According to r2SCAN meta-GGA, the point defect V_{Sn}⁰ in ordered Sn₀.₅Ge₀.₅I₂ [#10] (Sn-rich) has a ΔE_f of 1.54 eV. At the r2SCAN meta-GGA level, the point defect V_{Y}⁰ in Al₆Co₈LuY₉ [#6] (Y-rich) shows a ΔE_f of 1.23 eV. According to r2SCAN meta-GGA, the point defect V_{Ni}⁰ in NiPtW [#40] (Ni-rich) has a ΔE_f of 1.81 eV. According to r2SCAN meta-GGA, the point defect V_{N}⁰ in Hf₂N₃Y [#164] (N-rich) has a ΔE_f of 3.82 eV. According to r2SCAN meta-GGA, a neutral N vacancy in Li2TiN2 [Ibca] (N-rich) has a ΔE_f of 4.11 eV. At the r2SCAN meta-GGA level, a neutral Te vacancy in Cu3TaTe4 [P-43m] (Te-rich) shows a ΔE_f of 3.89 eV. At the r2SCAN meta-GGA level, the point defect V_{O}⁰ in HfO₆Sr₂Zr [#14] (O-rich) shows a ΔE_f of 7.13 eV. At the r2SCAN+rVV10 level, the point defect V_{W}⁰ in Li₂S₁₂W₅ [#3] (W-rich) shows a ΔE_f of 2.87 eV. At the r2SCAN meta-GGA level, the point defect V_{Zn}⁰ in S₄SiZn₂ [#121] (Zn-rich) shows a ΔE_f of 4.50 eV. At the r2SCAN meta-GGA level, the point defect V_{N}⁰ in BN₃Sr₃ [#123] (N-rich) shows a ΔE_f of 2.56 eV. According to r2SCAN meta-GGA, a neutral Rh vacancy in Sr3Mg8Rh4 [Fm-3m] (Rh-rich) has a ΔE_f of 0.13 eV. At the DFT (PBEsol) level, the point defect V_{N}⁰ in N₃ScTi₅ [#12] (N-rich) shows a ΔE_f of 4.73 eV. At the r2SCAN meta-GGA level, the point defect V_{N}⁰ in Hf₈N₂₇Nb₆ScZr₁₂ [#225] (N-rich) shows a ΔE_f of 0.34 eV. At the HSE06 hybrid DFT level, the point defect V_{O}⁰ in AlB₂InO₆ [#148] (O-rich) shows a ΔE_f of 6.04 eV. According to r2SCAN meta-GGA, the point defect Vac_{Si}⁰ in O₄SiV₂ [#74] (Si-rich) has a ΔE_f of 2.43 eV. At the r2SCAN meta-GGA level, the point defect V_{O}⁰ in MnO₆Sr₂Ti [#123] (O-rich) shows a ΔE_f of 2.54 eV. At the r2SCAN meta-GGA level, a neutral O vacancy in Ga2Mo3O12 [Pbcn] (O-rich) shows a ΔE_f of 4.80 eV. According to r2SCAN meta-GGA, the point defect V_{O}⁰ in GeO₆TeZn [#149] (O-rich) has a ΔE_f of 2.84 eV. According to r2SCAN meta-GGA, the point defect V_{Ba}⁰ in BaIrTe₃ [#62] (Ba-rich) has a ΔE_f of 4.36 eV. At the r2SCAN meta-GGA level, the point defect V_{Se}⁰ in AsBa₈Bi₃Se₂ [#5] (Se-rich) shows a ΔE_f of 4.86 eV. According to r2SCAN meta-GGA, the point defect V_{Pd}⁰ in BaPdPt₂ [#12] (Pd-rich) has a ΔE_f of 0.99 eV. According to r2SCAN meta-GGA, a neutral Rh vacancy in Ca3Mg8Rh4 [Fm-3m] (Rh-rich) has a ΔE_f of 0.53 eV. At the r2SCAN meta-GGA level, the point defect V_{Tl}⁰ in AgCd₂Se₄Tl [#82] (Tl-rich) shows a ΔE_f of 3.29 eV. According to r2SCAN meta-GGA, the point defect V_{In}⁰ in Ca₃In₅Ir [#189] (In-rich) has a ΔE_f of 1.11 eV. According to HSE06 hybrid DFT, the point defect V_{Se}⁰ in Cu₂MgSe₄Si [#31] (Se-rich) has a ΔE_f of 2.87 eV. At the r2SCAN+U level, a neutral O vacancy in CaCo7Al16O32 [P-43m] (O-rich) shows a ΔE_f of 6.59 eV. At the r2SCAN meta-GGA level, the point defect V_{N}⁰ in GeN₂Zr₄ [#63] (N-rich) shows a ΔE_f of 3.89 eV. According to r2SCAN meta-GGA, the point defect V_{Si}⁰ in Gd₈O₁₉Si₄ [#1] (Si-rich) has a ΔE_f of 0.37 eV. At the r2SCAN meta-GGA level, the point defect V_{O}⁰ in As₆O₂₄SrTi₄ [#148] (O-rich) shows a ΔE_f of 2.21 eV. According to r2SCAN meta-GGA, the point defect V_{Ti}⁰ in KNOTi [#61] (Ti-rich) has a ΔE_f of 7.80 eV. According to r2SCAN meta-GGA, the point defect V_{N}⁰ in tricalcium dinitride (Ca₃N₂) [#12] (N-rich) has a ΔE_f of 3.26 eV. According to r2SCAN meta-GGA, the point defect V_{N}⁰ in silicon mononitride (SiN) [#194] (N-rich) has a ΔE_f of 4.70 eV.